Cu(111) (clean surface), reaction AlH3(NMe3) → AlH3* + NMe3* (AlH3(NMe3) = trihydrido(trimethylamine)aluminium) at a full inhibitor layer of butanethiol (bound by BuSH → C4H9S* + ½ H2; 6.1 per nm²), less one molecule per cell,, at a gas pressure of 10 Pa, in a 1.48 nm² simulation cell by transition-state theory on optB88-vdW//r2SCAN+rVV10 (remark: not checked against measurements; a by-product's leaving isn't counted; a higher saddle may lie on the way; from a constrained structure, not a true saddle; other bonds change too; the product can fall back, so it assumes a further step that takes 1 s; the top may be a constrained point on the way into the layer; with estimated vibrations) => base-10 logarithm of the per-site net rate in s⁻¹ at 150 °C, assuming no competing reactions -5.7, base-10 logarithm of the per-site net rate in s⁻¹ at 250 °C, assuming no competing reactions -7.1, base-10 logarithm of the per-site net rate in s⁻¹ at 350 °C, assuming no competing reactions -8.0
Ru(0001) (clean surface), reaction [C4H7O2]* + Ru(tmm)(CO)3 → [C4H7O2]Ru(tmm)(CO)2* + CO (Ru(tmm)(CO)3 = tricarbonyl(trimethylenemethane)ruthenium) at a full inhibitor layer of butanoic acid (bound by nPrCOOH → C4H7O2* + ½ H2; 6.3 per nm²), at a gas pressure of 10 Pa, in a 1.57 nm² simulation cell by transition-state theory on rev-vdW-DF2//r2SCAN+rVV10 (remark: not checked against measurements; from a constrained structure, not a true saddle; the final products' energy is unknown; with estimated vibrations) => base-10 logarithm of the per-site net rate in s⁻¹ at 150 °C, assuming no competing reactions -66.2, base-10 logarithm of the per-site net rate in s⁻¹ at 250 °C, assuming no competing reactions -53.8, base-10 logarithm of the per-site net rate in s⁻¹ at 350 °C, assuming no competing reactions -45.3
bare TiN(100), reaction CCTBA → Co2(CO)6* + C6H10* (CCTBA = dicobalt hexacarbonyl tert-butylacetylene) at a full inhibitor layer of butanethiol (bound by BuSH → C4H9S* + ½ H2; 5.6 per nm²), less one molecule per cell,, 1.78 nm² cell, gas at 10 Pa by transition-state theory on rev-vdW-DF2//r2SCAN+rVV10 (remark: not checked against measurements; a surface atom is drawn up, over an unknown barrier; from a constrained structure, not a true saddle; its electronic state is in doubt; the final products' energy is unknown; the inhibitors move aside, over an unknown barrier; the reference layer relaxed to a lower form; with estimated vibrations) => base-10 logarithm of the per-site net rate in s⁻¹ at 150 °C, assuming no competing reactions -80.3, base-10 logarithm of the per-site net rate in s⁻¹ at 250 °C, assuming no competing reactions -65.4, base-10 logarithm of the per-site net rate in s⁻¹ at 350 °C, assuming no competing reactions -55.2
amorphous HfO$_{2}$ film surface with an areal OH density of 6.7/nm², reaction O-H* + Hf(OiPr)4 → O-Hf(OiPr)3* + iPrOH (Hf(OiPr)4 = tetraisopropoxohafnium) at a full inhibitor layer of bis(dimethylamino)dimethylsilane (bound by SiMe2(NMe2)2 + H* → SiC4H12N* + C2H7N; 1.7 per nm²), less one molecule per cell,, at a gas pressure of 10 Pa, in a 1.19 nm² simulation cell by transition-state theory on optB88-vdW//r2SCAN+rVV10 (remark: not checked against measurements; crowded by its periodic images; one patch of a glass that a learned potential made; with estimated vibrations) => base-10 logarithm of the per-site net rate in s⁻¹ at 150 °C, assuming no competing reactions 4.1, base-10 logarithm of the per-site net rate in s⁻¹ at 250 °C, assuming no competing reactions 4.1, base-10 logarithm of the per-site net rate in s⁻¹ at 350 °C, assuming no competing reactions 4.0